{"compound": "AuBiAsBr", "space_group": "R3m", "system": "+1.6% uniaxial strain along [1-100], other dimensions held", "method": "DFT-LDA", "DOS within ~0.2 eV of E_F [states/eV per atom]": 0.109}
{"compound": "Ga13Ge2", "space_group": "R-3m", "method": "RPBE", "V/N [Å3/atom]": 25.8}